Simulation summary

N in-diffusion at Ni/Si-terminated NiSi(010), in the b < a < c setting, the least strongly adsorbed atom of 5.2 N atoms/nm² (3 atoms/cell), the others still on the surface, from the most stable adsorbed site to the most stable site in the top 2.15 Å
functional: BEEF-vdW + harmonic transition-state theory on rescaled rev-vdW-DF2 geometries and vibrations
remark: not checked against measurements
log₁₀(k/s⁻¹) at 200 °C: -12.9
log₁₀(k/s⁻¹) at 300 °C: -8.3
log₁₀(k/s⁻¹) at 400 °C: -5.2

α-Al<sub>2</sub>O<sub>3</sub>(0001) bearing 15.3 bridging OH per nm² (hydroxylated), reaction O-H* + Al2Cl6 → O-Al2Cl5* + HCl (first ligand exchange), computational cell spanning 1.37 nm^2
functional: r²SCAN+rVV10
ZPE correction to the activation energy relative to the adsorbed state: -0.14 eV
zero-point correction to E<sub>TS</sub> − E(separated reactants): -0.09 eV

clean (10-10) surface of AlN, surface Al atom (bonded to 3 N, and to O of the adsorbate; level with the adsorbate-free surface's top heavy atom; Al-N 1.79 to 1.87 Å, Al-adsorbate O 2.02 Å; one of 2 alike) beside reacted dicobalt hexacarbonyl tert-butylacetylene (rearranged), surface coverage 0.59 nm⁻²
functional: PBEsol ΔSCF on r²SCAN+rVV10 geometries
remark: its lab check passed, but had no case like this; its calibration, in a metal, may not carry over; other products may be lower
E<sub>B</sub>(Al 2p3/2) (adsorbate-free surface E<sub>vac</sub> = 0, calibrated to one experimental line): 78.19 eV

monoclinic hafnium oxide, Sc–Zr defect pair (ScHf–ZrHf), charge 0, spin 1/2, about C1 symmetry, nucleus: Sc with 7 O at 2.06 to 2.33 Å, part of the defect, 2.19 Å from the atom with the most spin
functional: HSE06
remark: transition-metal guests' couplings missed their lab check
⁴⁵Sc HFC principal component A<sub>ii</sub> (smallest by absolute value): -11.3 MHz
scandium-45 principal hyperfine parameter of second-largest magnitude: -11.6 MHz
largest-magnitude principal value of the ⁴⁵Sc hyperfine tensor: -12.3 MHz
core-polarization contribution to the ⁴⁵Sc isotropic hyperfine coupling constant: 1.32 MHz

amorphous 3:2:1 indium-gallium-zinc oxide, O atom (bonded to 2 Ga and 1 Zn; 2.64 Å from the defect) at an O vacancy holding one H (charge -1; as H on metal; the missing O was bonded to 1 In, 1 Ga and 2 Zn; nearest metals Ga at 1.8 Å, Zn at 1.8 Å, In at 2.4 Å, Zn at 2.4 Å and Ga at 2.6 Å)
functional: HSE06 on r²SCAN geometries
remark: such values missed their lab check; a learned potential made the glass; it may ionize in a larger cell; metals trap two of the electrons, and in HSE06 such forms are almost never as stable as charge +1
¹⁷O quadrupolar coupling constant C_Q: 5.23 MHz

substitutional gold on an molybdenum site in a-Mo<sub>2</sub>C, averaged over sites
functional: PBEsol on r²SCAN geometries
remark: not checked against measurements; a learned potential made the glass; some hops differ from the host atom's; sites were chosen for an easy hop of the host's atom
binding energy of the solute–V_Mo pair at neighbouring sites (positive = bound): 0.39 eV

bare Ge(001)-2×1, band of the antisymmetric Ge-H stretch of GeH3 bonded to Ge (2 modes per cell) at the reacting site after the step GeH4(g) → GeH3* + H* (at the two atoms of one dimer (bare Ge and bare Ge)), slab model with a cell area of 2.6 nm²
functional: r²SCAN+rVV10
remark: not checked against measurements; the product may have lower forms
infrared band strength per cell for out-of-plane polarisation: 16 km/mol

the reaction Ni(CH2CHCH2)2* → Ni(CH2CHCH2)(CH2CCH2)* + H* on Ni-terminated δ-Ni2Si(100) (axes b < a < c) precovered with 8.6 SiCl per nm², 1.05 nm² cell
functional: RPBE//rev-vdW-DF2
remark: the layer has a lower arrangement that the search missed; the surface itself rearranges; the layer rearranges into a higher form than its reference, and a lower one may exist; the barrier may be too low, as DFT didn't follow the whole path; the reactant is unbound in this method, so this means little
intrinsic activation energy of the surface step, from the adsorbed reactant: 6.24 eV

Co_n (n = 2) on an α-cristobalite SiO<sub>2</sub>(101) slab carrying 4.9 surface NH<sub>2</sub> groups/nm², most favorable adsorption geometry found, cluster unreacted with the surface
functional: rev-vdW-DF2
remark: the same calculation in r2SCAN+rVV10 missed its lab check; rests on an intact structure that is metastable against reacting with the surface; the surface is metastable, as it has a lower form
binding energy per atom relative to isolated adatoms (positive = bound): 0.29 eV
energy cost of splitting off one atom as an isolated adatom: 0.58 eV
excess energy per atom relative to the bulk metal: 3.04 eV
mean adsorption energy per atom relative to free atoms (positive = exothermic): 2.13 eV

bimolecular gas-phase abstraction step CH3 + RuCl2(CO)3 → CH3Cl + RuCl(CO)3
functional: ωB97M-V//ωB97X-D3(BJ) (ωB97X-V for some structures)
remark: this method missed its lab check on activation energies
H(TS) − H(separated reactants) at 298 K on the doublet (S = 1/2) surface: 11.8 kJ mol⁻¹

TiN(111), with a full layer of NH in the places of the next N, surface N atom (bonded to H and 3 Ti, and to Al of the adsorbate; donating an H bond to N; 0.2 Å above the adsorbate-free surface's top heavy atom) beside intact adsorbed AlEt3, coverage 1.08 per nm²
functional: r²SCAN ΔSCF on r²SCAN+rVV10 geometries
remark: its lab check passed, but had no case like this; an idealized termination
N 1s BE (vs. E<sub>F</sub>, one-point calibration to experiment): 396.95 eV
N 1s core-level shift with respect to the substrate line: -0.27 eV
initial-state contribution to the substrate-referenced nitrogen 1s binding-energy shift: -0.82 eV
final-state (screening) contribution to the N 1s binding energy shift from the substrate line: 0.55 eV

AlN with dual cation substitution by Be (16.7%) and Ti (16.7%) in the layered-hexagonal (h-BN-type) phase, layers held planar, relaxed lattice parameters and positions (zero stress), one Al<sub>32</sub>Be<sub>8</sub>Ti<sub>8</sub>N<sub>48</sub> SQS, no configurational averaging
functional: HSE06 on r²SCAN+rVV10 geometries
remark: not checked against measurements
highest occupied level relative to that of the wurtzite phase, aligned at the anions: 1.18 eV
ΔCBM vs. wurtzite, anion alignment: -0.47 eV

pristine β-Ga<sub>2</sub>O<sub>3</sub>(010), C atom (in C4H10AlO; bonded to 3 H and C; 3.2 Å above the adsorbate-free surface's top heavy atom) of reacted AlMe2(OiPr) (split into C4H10AlO (on Ga and O) and CH3 (on Ga)), surface coverage 0.73 nm⁻²
functional: HSE06 ΔSCF on r²SCAN+rVV10 geometries
remark: its lab check passed, but had no case like this; the surface is metastable, as it has a lower form; other products may be lower
E<sub>B</sub>(C 1s) (adsorbate-free surface E<sub>vac</sub> = 0, calibrated to one experimental line): 289.94 eV

VN (vanadium nitride) (P-6m2), Ag diffusion by exchange with a vacancy, substituting for N, as a complex with a vacant N site
functional: r2SCAN
Q<sub>Bader</sub>(Ag), lowest-energy state: -0.35 e
magnetic moment of Ag in the lowest-energy state: 0.02 Bohr magnetons
defect relaxation volume in the ground state: 13.8 Å^3
d<sub>min</sub>(Ag-V) in the lowest-energy configuration: 2.27 angstrom
d<sub>min</sub>(Ag-N) in the lowest-energy configuration: 2.31 angstrom

bare MgO(100), reaction MgCl2* + THF(g) → MgCl2(THF)* at a top Mg atom (originally bonded to 5 O), 1.41 nm² cell
functional: rev-vdW-DF2//r²SCAN+rVV10
remark: not checked against measurements; a state may be metastable
ΔE<sub>uptake</sub> of the ligand: -1.01 eV

amorphous-phase GeSe<sub>2</sub>, one N2 molecule, solute at rest in its lowest-energy site in one amorphous cell, centred 3.3 Å from the nearest atom of the solute-free host, minimum solute–host separation r(N–Se) = 3.42 Å
functional: r²SCAN+rVV10
remark: a learned potential made the glass
net charge of the molecule from Bader analysis: -0.05 e
molecular bond length: 1.113 angstrom
maximum atomic displacement of the glass: 0.27 angstrom
strain energy E<sub>strain</sub> of the host glass: 0.03 eV